We ran harmonic transition-state theory on r2SCAN+rVV10//rev-vdW-DF2 on the reaction Ru(tmm)(CO)3* → Ru(tmm)(CO)2* + CO* on Ru(0001) precovered with 10.1 O per nm² (1.59 nm² cell, tmm: trimethylenemethane) (remark: the same calculation in rev-vdW-DF2 missed its lab check on clean surfaces' barriers; may be too fast, as any rise to the separated fragments isn't counted) and found that its log10 of the forward rate constant in s⁻¹ at 200 °C is 10.5, its log10 of the forward rate constant in s⁻¹ at 300 °C is 10.8, its log10 of the forward rate constant in s⁻¹ at 400 °C is 11.1 and its log10 of the reactive sticking coefficient at 300 °C, neglecting site blocking by the layer is 0.0.
We ran harmonic transition-state theory on rev-vdW-DF2 on the surface reaction CNH_ads → NH_ads + C_ads at the Ni/Si-terminated (111) surface of NiSi (remark: this method missed its lab check on barriers) and found that its log10 of the forward rate constant in s⁻¹ at 200 °C is -1.9, its log10 of the forward rate constant in s⁻¹ at 300 °C is 0.7 and its log10 of the forward rate constant in s⁻¹ at 400 °C is 2.6.
We ran harmonic transition-state theory on optB88-vdW//rev-vdW-DF2 on the reaction H2* → 2 H* on Mo(321) precovered with 5.4 SiCl per nm² (1.11 nm² cell) (remark: the same calculation in rev-vdW-DF2 missed its lab check on clean surfaces' barriers; an adsorbed state may be short-lived; it may split as it lands; the layer is metastable) and found that its log10 of the forward rate constant in s⁻¹ at 200 °C is 11.8, its log10 of the forward rate constant in s⁻¹ at 300 °C is 12.0 and its log10 of the forward rate constant in s⁻¹ at 400 °C is 12.1.
When the surface reaction Al(CH3)2ClF(ads) + IrF5(ads) → Ir(CH3)F5(ads) + Al(CH3)ClF(ads) on Al/Ir-terminated IrAl(110) is calculated with harmonic transition-state theory on optB88-vdW//rev-vdW-DF2 (remark: the same calculation in rev-vdW-DF2 missed its lab check on barriers; only an estimate, as no saddle converged), the log10 of the forward rate constant in site⁻¹ s⁻¹ at 200 °C and unit coverages is -2.3, the log10 of the forward rate constant in site⁻¹ s⁻¹ at 300 °C and unit coverages is 0.6, the log10 of the forward rate constant in site⁻¹ s⁻¹ at 400 °C and unit coverages is 2.7 and the log10 of the site-normalized backward rate constant in s⁻¹ at unit coverages, 300 °C is 3.4.
When the reaction (Cp)* → cyclo[CCHCHCHCH]* + H* on Rh(111) precovered with 3.0 I per nm² (1.01 nm² cell) is calculated with harmonic transition-state theory on r2SCAN+rVV10//rev-vdW-DF2 (remark: the same calculation in rev-vdW-DF2 missed its lab check on clean surfaces' barriers; the slab's lower magnetic state isn't used), the log10 of the forward rate constant in s⁻¹ at 200 °C is 1.9, the log10 of the forward rate constant in s⁻¹ at 300 °C is 3.9, the log10 of the forward rate constant in s⁻¹ at 400 °C is 5.3 and the log10 of the site-normalized backward rate constant in s⁻¹ at unit coverages, 300 °C is 8.4.
When the reaction MoCp2* → Mo(cyclo[CCHCHCHCH])(Cp)* + H* on Mo/N-terminated β-Mo2N(001) is calculated with harmonic transition-state theory on rev-vdW-DF2 (remark: this method missed its lab check on barriers), the log10 of the forward rate constant in s⁻¹ at 200 °C is 11.8, the log10 of the forward rate constant in s⁻¹ at 300 °C is 11.9, the log10 of the forward rate constant in s⁻¹ at 400 °C is 12.0 and the log10 of the site-normalized backward rate constant in s⁻¹ at unit coverages, 300 °C is 5.9.
When *BH3 + *F → *BH2 + *HF on Ir(111) is calculated with harmonic transition-state theory on r2SCAN+rVV10//rev-vdW-DF2 (remark: the same calculation in rev-vdW-DF2 missed its lab check on barriers), the log10 of the forward rate constant in site⁻¹ s⁻¹ at 200 °C and unit coverages is 8.1, the log10 of the forward rate constant in site⁻¹ s⁻¹ at 300 °C and unit coverages is 9.0, the log10 of the forward rate constant in site⁻¹ s⁻¹ at 400 °C and unit coverages is 9.6 and the log10 of the site-normalized backward rate constant in s⁻¹ at unit coverages, 300 °C is 9.1.
We ran harmonic transition-state theory on RPBE//rev-vdW-DF2 on the reaction SiI3N(C(CH3)(NCH(CH3)2))(CH(CH3)2)* → iPr-amd* + SiI3* on Si-terminated NiSi2(111) (iPr-amd: N,N'-diisopropylacetamidinate) (remark: a lower, chelated state may have been missed; the reactant is unbound in this method, so this means little) and found that its log10 of the forward rate constant in s⁻¹ at 200 °C is -5.9, its log10 of the forward rate constant in s⁻¹ at 300 °C is -2.7 and its log10 of the forward rate constant in s⁻¹ at 400 °C is -0.5.
When H atom transfer from adsorbed C2H5 to the Si-terminated C54-TiSi2(111) surface, leaving CH3CH* is calculated with harmonic transition-state theory on r2SCAN+rVV10//rev-vdW-DF2 (remark: the same calculation in rev-vdW-DF2 missed its lab check on barriers), the log10 of the forward rate constant in s⁻¹ at 200 °C is 4.3, the log10 of the forward rate constant in s⁻¹ at 300 °C is 5.8, the log10 of the forward rate constant in s⁻¹ at 400 °C is 6.8 and the log10 of the site-normalized backward rate constant in s⁻¹ at unit coverages, 300 °C is 9.1.
We ran harmonic transition-state theory on optB88-vdW//rev-vdW-DF2 on the reaction cyclo[CCCHCHCH]* → CCHCHCHC* on Al/Sc-terminated Al3Sc(111) (remark: the same calculation in rev-vdW-DF2 missed its lab check on barriers) and found that its log10 of the forward rate constant in s⁻¹ at 200 °C is 2.3, its log10 of the forward rate constant in s⁻¹ at 300 °C is 4.3, its log10 of the forward rate constant in s⁻¹ at 400 °C is 5.8 and its decadic logarithm of the backward rate coefficient in s⁻¹ at 300 °C is 9.4.
We ran harmonic transition-state theory on RPBE//rev-vdW-DF2 on CHC* → C2* + H* on Cu(111) and found that its log10 of the forward rate constant in s⁻¹ at 200 °C is -1.8, its log10 of the forward rate constant in s⁻¹ at 300 °C is 0.8, its log10 of the forward rate constant in s⁻¹ at 400 °C is 2.6 and its log10 of the site-normalized backward rate constant in s⁻¹ at unit coverages, 300 °C is 5.8.
We ran harmonic transition-state theory on optB88-vdW//rev-vdW-DF2 on Rh(CH3CH(CH2)CH3)Cl2* + H* → RhCl2* + CH3CH(CH3)CH3* on the Al/Rh-terminated RhAl(110) surface (remark: the same calculation in rev-vdW-DF2 missed its lab check on barriers) and found that its log10 of the forward rate constant in site⁻¹ s⁻¹ at 200 °C and unit coverages is 5.5, its log10 of the forward rate constant in site⁻¹ s⁻¹ at 300 °C and unit coverages is 6.9, its log10 of the forward rate constant in site⁻¹ s⁻¹ at 400 °C and unit coverages is 7.9 and its log10 of the site-normalized backward rate constant in s⁻¹ at unit coverages, 300 °C is 1.3.
When the elementary step CH2CC* → CHCC* + H* on the Si-terminated (011) surface of PtSi (axes b < a < c) is calculated with harmonic transition-state theory on rev-vdW-DF2 (remark: this method missed its lab check on barriers; the barrier may be too low, as DFT didn't follow the whole path), the log10 of the forward rate constant in s⁻¹ at 200 °C is -3.8, the log10 of the forward rate constant in s⁻¹ at 300 °C is -0.9, the log10 of the forward rate constant in s⁻¹ at 400 °C is 1.2 and the log10 of the site-normalized backward rate constant in s⁻¹ at unit coverages, 300 °C is 4.5.
We ran harmonic transition-state theory on optB88-vdW//rev-vdW-DF2 on the reaction cyclo[CH2CH2CHCHCH]* → CpH* + H* on Si-terminated tetragonal MoSi2(112) (remark: the same calculation in rev-vdW-DF2 missed its lab check on barriers; the surface itself rearranges) and found that its log10 of the forward rate constant in s⁻¹ at 200 °C is 5.3, its log10 of the forward rate constant in s⁻¹ at 300 °C is 6.9 and its log10 of the forward rate constant in s⁻¹ at 400 °C is 8.0.
When SiCl3N(CH3)2* -> SiCl2N(CH3)2* + Cl* on δ-Ni2Si(100) with Ni termination, in the b < a < c setting is calculated with harmonic transition-state theory on rev-vdW-DF2 (remark: this method missed its lab check on barriers), the log10 of the forward rate constant in s⁻¹ at 200 °C is 8.9, the log10 of the forward rate constant in s⁻¹ at 300 °C is 9.5, the log10 of the forward rate constant in s⁻¹ at 400 °C is 9.9, the log10 of the site-normalized backward rate constant in s⁻¹ at unit coverages, 300 °C is 0.2 and the base-10 logarithm of the reactive sticking coefficient at 300 °C is 0.0.
When the dissociation of adsorbed Ni(CO)4 into adsorbed Ni(CO)3 and CO on mixed Al/Ni-terminated NiAl(110) precovered with 12.8 aluminum atoms per nm² (0.94 nm² cell) is calculated with harmonic transition-state theory on RPBE//rev-vdW-DF2 (remark: the surface itself rearranges; an adsorbed state may be short-lived; the saddle has no imaginary mode on a rigid slab; may be too fast, as any rise to the separated fragments isn't counted; the reactant is unbound in this method, so this means little), the log10 of the forward rate constant in s⁻¹ at 200 °C is 0.0, the log10 of the forward rate constant in s⁻¹ at 300 °C is 1.9 and the log10 of the forward rate constant in s⁻¹ at 400 °C is 3.2.
When the reaction cod* → cyclo[CCH2CH2CHCHCH2CH2CH]* + H* on Al-terminated θ-CuAl2(001) (cod: 1,5-cyclooctadiene) is calculated with harmonic transition-state theory on rev-vdW-DF2 (remark: this method missed its lab check on barriers), the log10 of the forward rate constant in s⁻¹ at 200 °C is -0.5, the log10 of the forward rate constant in s⁻¹ at 300 °C is 1.7, the log10 of the forward rate constant in s⁻¹ at 400 °C is 3.3, the log10 of the site-normalized backward rate constant in s⁻¹ at unit coverages, 300 °C is 2.0 and the base-10 logarithm of the reactive sticking coefficient at 300 °C is -5.0.
We ran harmonic transition-state theory on rev-vdW-DF2 on the reaction AlCpCl* → Al(Cp)* + Cl* on Al-terminated Al3Ta(110) (remark: this method missed its lab check on barriers) and found that its log10 of the forward rate constant in s⁻¹ at 200 °C is 9.0, its log10 of the forward rate constant in s⁻¹ at 300 °C is 9.6, its log10 of the forward rate constant in s⁻¹ at 400 °C is 10.0 and its log10 of the site-normalized backward rate constant in s⁻¹ at unit coverages, 300 °C is 12.7.
When the reaction SiC* → C* + Si* on Si-terminated MnP-type RhSi(011) (axes b < a < c) is calculated with harmonic transition-state theory on RPBE//rev-vdW-DF2 (remark: the surface itself rearranges), the log10 of the forward rate constant in s⁻¹ at 200 °C is 12.1, the log10 of the forward rate constant in s⁻¹ at 300 °C is 12.2 and the log10 of the forward rate constant in s⁻¹ at 400 °C is 12.3.
When the splitting of Al(CH3)2Cl2* into Al(CH3)Cl2* and CH3* on the Al3Ti(110) surface with aluminum as the outermost layer is calculated with harmonic transition-state theory on RPBE//rev-vdW-DF2, the log10 of the forward rate constant in s⁻¹ at 200 °C is 3.3, the log10 of the forward rate constant in s⁻¹ at 300 °C is 5.0, the log10 of the forward rate constant in s⁻¹ at 400 °C is 6.3 and the log10 of the site-normalized backward rate constant in s⁻¹ at unit coverages, 300 °C is 3.2.
We ran harmonic transition-state theory on rev-vdW-DF2 on Ru–ring bond cleavage on Al-terminated RuAl(100) (Ru(cyclo[CCHCHCHCHCH])* → Ru* + cyclo[CCHCHCHCHCH]*) (remark: this method missed its lab check on barriers; only an estimate, as no saddle converged) and found that its log10 of the forward rate constant in s⁻¹ at 200 °C is 3.4, its log10 of the forward rate constant in s⁻¹ at 300 °C is 5.2, its log10 of the forward rate constant in s⁻¹ at 400 °C is 6.4 and its log10 of the site-normalized backward rate constant in s⁻¹ at unit coverages, 300 °C is 11.4.
When splitting of chemisorbed CH3CCH into adsorbed CH3CC and a hydrogen adatom on Si-terminated TaSi2(10-12) is calculated with harmonic transition-state theory on optB88-vdW//rev-vdW-DF2 (remark: the same calculation in rev-vdW-DF2 missed its lab check on barriers; the surface itself rearranges), the log10 of the forward rate constant in s⁻¹ at 200 °C is 4.1, the log10 of the forward rate constant in s⁻¹ at 300 °C is 5.8, the log10 of the forward rate constant in s⁻¹ at 400 °C is 7.0, the log10 of the site-normalized backward rate constant in s⁻¹ at unit coverages, 300 °C is 4.5 and the base-10 logarithm of the reactive sticking coefficient at 300 °C is 0.0.